DFT results

Formula & Symmetry & System & Theory & Remark & Result \\
\hline
(110)-oriented SrTiO3/BaZrO3 perovskite superlattice & - & 3 and 1 cation planes in turn, stress-free, space group Pmc21, pseudocubic axes a ≤ b, single domain at 0 K and fixed strain & DFT (PBEsol) & the same calculation in r2SCAN+rVV10 missed its lab check; the cell is polar, so this may be a frozen ferroelectric's response; its symmetry isn't settled; omits the quantum motion that keeps real SrTiO3 non-polar & lowest eigenvalue of ε(0) 34.8; second-largest principal static dielectric constant 101; static dielectric constant ε_s (largest principal component) 280 \\
gas-phase reaction Al(N(CH3)2)2Cp → Al(N(CH3)2)2 + Cp & - & - & RPBE//PBE0-D3(BJ) & not checked against measurements & 298 K enthalpy of reaction 238.7 kJ mol⁻¹ \\
amorphous 10:1:1 indium-gallium-zinc oxide & - & O atom (bonded to 2 In and 1 Ga; 3.00 Å from the defect) at interstitial H (charge -1; as H on metal; nearest metals In at 1.9 Å, In at 2.3 Å, In at 2.9 Å, Ga at 3.1 Å and Ga at 3.4 Å) & HSE06 on r2SCAN geometries & such values missed their lab check; a learned potential made the glass; usually not the lowest form at this charge & C_Q(¹⁷O) 5.56 MHz \\
anatase TiO2 co-doped with 1 Sr on Ti and 2 F on O sites per 16 formula units & - & lowest arrangement found, stress-free, space group P-4m2, the ideal anatase cell's axes a ≤ b, single domain at 0 K and fixed strain & r2SCAN+rVV10 with PBEsol's Born charges and ε∞ & this method missed its lab check & dielectric constant along b between fields of ±1 MV/cm 48.0; P_ind along b at 1 MV/cm 4.16 μC/cm²; dielectric energy density at an applied field of 1 MV/cm in the b direction 2.07 J/cm³ \\
the gas-phase dissociative electron attachment e⁻ + BHF → BH + F⁻ & - & - & r2SCAN-D4//ωB97X-D3(BJ) & not checked against measurements & thermochemical threshold at 0 K 3.52 eV \\
N_O in a-In2O3 & - & at an O site originally bonded to In at 2.09 Å, In at 2.10 Å, In at 2.17 Å, Fermi level at the conduction band minimum, against ½N2 and ½O2 & HISS & a learned potential made the glass; not checked against measurements, and a related check on crystals missed; a single hole may be bound too weakly; one site in one model & charged-state formation energy (q = 0) 4.44 eV \\
monoclinic ZrO2 & - & O_i defect, charge 0, at a 3-fold site of O, C1 symmetry, local vibrational mode: the only one, mainly a stretch of O-O & r2SCAN meta-GGA & its lab check passed, but had no case like this & ω_harm 928 cm^-1; ω_harm (¹⁶O→¹⁸O at defect O) 902 cm^-1; harmonic wavenumber after ¹⁶O → ¹⁸O isotope substitution at an O site 1.48 Å from the defect O atom 901 cm^-1 \\
amorphous InGaZnO4 with an OH coverage of 6.9 nm⁻² & - & etch step HBr(g) → Br (on 1 Ga) + H (on 1 O) (HBr splitting its H-Br bond, starting over Zn and O), 1.16 nm² cell & RPBE//r2SCAN+rVV10 & not checked against measurements; one patch of a glass that a learned potential made; the surface is metastable, as it has a lower form & reaction energy from the separated reactants to the product -0.46 eV \\
β-Si3N4(0001) surface with 6.0 NH2 groups and 6.0 NH groups per nm² & - & etch step (*N)2SiF2 + HF(g) + iPrOH(g) → (*N)SiF3 + *NH + CH3(CH(CH3)(OH))(g) (HF breaking the Si-N back bond, with iPrOH as the proton's relay; once the site has reacted with 1 HF; the site also has a dative bond to *NH2), 1.50 nm² cell & r2SCAN+rVV10 & this method missed its lab check on barriers; a lower path may exist & E(TS) − E(separated reactants) -0.32 eV; reverse barrier from the adsorbed products 0.99 eV \\
an extra Sn atom in amorphous WN & - & relaxed from the largest voids, mean over sites & r2SCAN meta-GGA & a learned potential made the glass & Q_B(Sn), relaxed site 0.90 e; Bader atomic volume of Sn in the relaxed resting position 17.2 Å³; local magnetic moment of Sn in the relaxed position 0.0 μ_B; equilibrium distance between Sn and the closest atom 2.29 angstrom \\
gas-phase dissociative ionization e⁻ + AuMe(CO) → AuMe + CO⁺ + 2 e⁻ & - & - & PBE0-D3(BJ)//ωB97X-D3(BJ) & not checked against measurements & thermochemical threshold at 0 K 15.56 eV \\
O3 on clean Cu(111) & - & coverage 1.14 per nm², intact & r2SCAN+rVV10 & at best metastable, as a reacted form is lower in r2SCAN+rVV10 & sum of the net atomic Bader charges over the adsorbate -1.16 e; ΔΦ 0.45 eV \\
monoclinic HfO2 & P21/c & interstitial F next to interstitial H, net spin 1 μB at charge +1 and 0 μB at charge 0 & DD-r2SCAN & such values missed their lab check & vertical luminescence energy for conduction-band electron capture, initial defect charge +1 3.42 eV \\
the gas-phase reaction TaCl4(OEt) → TaCl3(OEt) + Cl & - & - & a collision-limit estimate on r2SCAN-D4//PBE0-D3(BJ) & not checked against measurements & upper bound on log10(k∞/s⁻¹) at 200 °C -25.8; upper bound on log10(k∞/s⁻¹) at 300 °C -18.3; upper bound on log10(k∞/s⁻¹) at 400 °C -13.1 \\
gaseous ZrF2(NMe2)2 & - & name: bis(dimethylamido)difluorozirconium & B2GP-PLYP-D3(BJ)//ωB97X-D3(BJ) & not checked against measurements & ionisation energy (vertical) 8.39 eV; adiabatic ionization energy 7.63 eV \\
electron-impact dissociative attachment of TaHF3 gas forming TaHF2 and F⁻ & - & - & PBE0-D3(BJ)//ωB97X-D3(BJ) & not checked against measurements; a ground state's spin is unsure & thermochemical threshold at 0 K 2.66 eV \\